uncovered (110) face of molybdenum, band of the in-plane vibration of H bonded to three Mo (the lower in wavenumber of 2 such; one mode per cell) at the reacting site after the step N2H4 → NHNH2* + H* (N2H4 dissociates at a bond to H), 1.1 nm² supercell / PBEsol (remark: not checked against measurements; the product may have lower forms) / infrared intensity (per cell, field normal to the surface): 0.1 km/mol
a-InGaZnO (In:Ga:Zn = 3:1:2), O atom (neighbours Zn at 1.94 Å (which has 4 O), In at 2.16 Å (6 O), In at 2.33 Å (6 O), In at 2.34 Å (5 O)), defect-free, melt-quenched sample 7, broadened by 1 eV, energy scale aligned to the experimental peak of ZnO / LAK with a full core hole on r2SCAN geometries (remark: not checked against measurements; a learned potential made the glass) / peak cross-section of the O K-edge absorption (1st of 2 peaks): 0.93 Mb / peak cross-section of the O K-edge absorption (2nd of 2 peaks): 0.85 Mb
atomic O adsorbed on Ru(0001) precovered with 1.3 hfac per nm², 1.59 nm² cell, hfac: hexafluoroacetylacetonate / RPBE//rev-vdW-DF2 (remark: the same calculation in rev-vdW-DF2 missed its lab check on clean surfaces; the clean surface's cell may differ in width) / change in adsorption energy from the clean surface (positive if weaker): -0.07 eV
O vacancy with added H near the amorphous ZrO₂/amorphous Al₂O₃ interface, within non-crystalline ZrO₂, 5.4 Å from interface no. 1 / r²SCAN (remark: one site in one model; a metastable level in HSE06; the passivant doesn't stay bonded at the defect; the same calculation in HSE06 missed its lab check) / transition level above valence band of amorphous ZrO2 (+2/+1): 1.36 eV
unsupported (011) nanosheet comprising 8 cationic layers of orthorhombic Pca21-HfO₂, polar c axis, OH⁻ groups added to the positive face and H⁺ ions to the negative face, 1 of each per 37 Å² surface cell / r2SCAN+rVV10 (remark: not checked against measurements; the bare film is only metastable) / energy change from the bare film (per pair of charges put on the faces, taking up H2O, negative if favorable): -3.163 eV
clean θ-TaN(0001) slab terminated in Ta, ordered monolayer of the carboxylic acid C5H10O2 (R-COOH → RCOO* + ½ H2, R = butyl), 3.84 × 10¹⁴ molecules/cm², 2 per cell / rev-vdW-DF2 (remark: this kind of calculation missed its lab check; such changes were mostly too negative; a carboxylate has bent over, and binds through its carbon too) / change in work function on coating: -2.26 eV
Cl-doped Zn₂SnO₄ (P₄₁₂₂), 3.12% Cl_O, 1.5×10²¹ cm⁻³, ordered neutral dopants, site coordinated by 3 Zn + 1 Sn, undoped-host r2SCAN lattice, point symmetry 1, no SOC / HSE06 on r2SCAN geometries (remark: not checked against measurements) / shift on doping of the lowest level into which the valence band edge splits: -0.076 eV / spectral weight of the lowest level into which the valence band edge splits: 59 % / shift on doping of the second-lowest level into which the valence band edge splits: 0.019 eV / spectral weight of the second-lowest level into which the valence band edge splits: 30 %
a-SiO₂ with 4.1 OH/nm², reaction O-H* + O-Ni(acac)* → (O)2Ni* + Hacac (later ligand exchange; following O-H* + Ni(acac)2 → O-Ni(acac)* + Hacac; the grafted Ni is bonded to one O, one OH and one Si of the surface), surface cell area 1.45 nm² / r2SCAN+rVV10 (remark: not checked against measurements; a second program differs on some of this step's energies; a structure isn't fully relaxed; one patch of a glass that a learned potential made) / reaction energy (to the adsorbed products, before desorption): 0.80 eV